Simulation summary

| compound | space group | case | theory | S (300 K, doping 1e+18 cm⁻³) [μV/K] | S (300 K, doping 1e+19 cm⁻³) [μV/K] | S (300 K, doping 1e+20 cm⁻³) [μV/K] | S (300 K, doping 1e+21 cm⁻³) [μV/K] |
|---|---|---|---|---|---|---|---|
| TiNbSbO6 | P-1, no. 2 | holes | r²SCAN with spin–orbit coupling | 593 | 395 | 203 | 55 |